Simulation summary

Compound  Space group  Theory  Cell volume per atom [A^3/atom]
MgCaS$_{2}$  Fd-3m  r2SCAN+rVV10  20
BaSb$_{2}$  P2$_{1}$/m  r2SCAN  36